## gas-phase ligand exchange TaH3Cp2 + AlCl3 → TaH2Cp2Cl + AlHCl2
ωB97X-D3(BJ) results
length of the newly formed Ta–Cl bond in the first product: 2.49 angstrom
MBO(Ta–Cl) for the new bond in the first product: 0.84
net atomic charge of Ta in the first product by Hirshfeld partitioning: 0.35 e
r(Al–H) for the bond formed in the second product: 1.56 angstrom
second-product Mayer bond order for the newly created Al–H bond: 0.96
Hirshfeld charge at the Al center of the second product: 0.54 e

## gas-phase conversion of Ta(CH3O)3Cl2 to Ta(CH3O)4Cl via protonolysis by CH3OH with release of HCl
ωB97X-D3(BJ) results
Ta–Cl bond distance (reacting bond, first reactant): 2.42 angstrom
Ta-Cl Mayer BO (reacting bond, reactant 1): 0.85
Ta partial charge in the first reactant (Hirshfeld scheme): 0.79 e
d(H–O) of the reacting bond in the second reactant: 0.96 angstrom
Mayer bond order of the second reactant's reacting hydrogen–oxygen bond: 0.98